Simulation summary

r²SCAN run on CaBi2TiO6 in R3, No. 146 finished: ε(0) = 34.9